DFT results

Within DFT (r2SCAN), LiNbO3 [R3c] (LiNbO3-type structure, in shear on (01-12) along [0-111], other stresses relaxed) is found to have a lowest phonon frequency (over a small supercell's wavevectors without the translations, negative if imaginary, at 15.8% shear strain) of 3.47 THz.